A neutral H interstitial defect (H_{i}) in neodymium palladium sulfide NdPd3S4 [Pm-3n] (relative to the pure elements, supercell of 32 atoms) was studied in GGA-PBEsol, where its defect formation enthalpy ΔHf equals 0.28 eV.
A neutral Si interstitial in Au5SiSb [P4/mmm] (28-atom cell, from the pure elements) was studied in GGA-PBEsol (remark: doubtful), where its defect formation enthalpy ΔHf equals 1.61 eV.